Computed values

- Al5MoTaTi [No. 123]: r²SCAN ρ_calc 6.072 g/cm3, mean nearest-neighbour (NN) spacing 2.764 Å, a 3.909 Å, cell length c 8.227 Å, ⟨d_NN⟩ (Mo site, 12-fold coordination) 2.812 Å
- CNRuTi [No. 156]: r²SCAN volume per atom 10.1 Å^3/atom